Calculated properties

With Boltzmann equation in the hybrid HSE06, we obtain for AgCuVO4 in Pnma (temperature: 300) a HSE06-BTE average phonon linewidth normalized by frequency at 300 K of 4.47 % and a proportion of lattice thermal conductivity due to interband phonon tunnelling at 300 K (Boltzmann transport, HSE06) of 29.15 %.

With Boltzmann equation in the hybrid HSE06, we obtain for α-VO(SO4) in P4/n (temperature: 300) a HSE06-BTE average phonon linewidth normalized by frequency at 300 K of 2.73 % and a proportion of lattice thermal conductivity due to interband phonon tunnelling at 300 K (Boltzmann transport, HSE06) of 5.72 %.

With Boltzmann equation in the hybrid HSE06, we obtain for cubic strontium manganese trioxide (SrMnO3) in Pm-3m, no. 221 (temperature: 300) a HSE06-BTE average phonon linewidth normalized by frequency at 300 K of 2.71 % and a proportion of lattice thermal conductivity due to interband phonon tunnelling at 300 K (Boltzmann transport, HSE06) of 5.07 %.

With Boltzmann equation in the hybrid HSE06, we obtain for tetragonal V2MnK2O7 in P-42_1m, no. 113 (temperature: 300) a HSE06-BTE average phonon linewidth normalized by frequency at 300 K of 9.05 %.

With Boltzmann equation in the hybrid HSE06, we obtain for monoclinic Mn6PbBa7O20 in Cm, no. 8 (temperature: 300) a HSE06-BTE average phonon linewidth normalized by frequency at 300 K of 2.97 % and a proportion of lattice thermal conductivity due to interband phonon tunnelling at 300 K (Boltzmann transport, HSE06) of 34.16 %.

With Boltzmann equation in the hybrid HSE06, we obtain for Ni4MnO5 in R-3m (temperature: 300, grain: 20) a HSE06-BTE average phonon linewidth normalized by frequency at 300 K of 2.06 % and a proportion of lattice thermal conductivity due to interband phonon tunnelling at 300 K (Boltzmann transport, HSE06) of 3.64 %.

Calculations on tetragonal thallium indium telluride (temperature: 300) with Boltzmann equation in the hybrid HSE06 yield a HSE06-BTE average phonon linewidth normalized by frequency at 300 K of 17.24 %.

With Boltzmann equation in the hybrid HSE06, we obtain for tetragonal WMn2ZnN4 in P-42m, no. 111 (temperature: 300) a HSE06-BTE average phonon linewidth normalized by frequency at 300 K of 0.65 % and a proportion of lattice thermal conductivity due to interband phonon tunnelling at 300 K (Boltzmann transport, HSE06) of 0.31 %.